crystal	case	theory	remark	harmonic frequency [cm-1]
α-cristobalite SiO2(101) surface with 4.9 single silanol groups per nm²	band of the skeletal bend at C bonded to O and Ru (mixed with the skeletal bend at Ru bonded to seven C and O; the 3rd highest in wavenumber of 3 such; one mode per cell) at the reacting site before the step O-Ru(C5H5)(CO)2* + H2O → O-Ru(OH)(CO)2* + CpH (earlier: RuCpEt(CO)2 binds at O-H and loses Et as C2H6), cell covering 1.6 square nanometres	rev-vdW-DF2	such values missed their lab check in r2SCAN+rVV10	435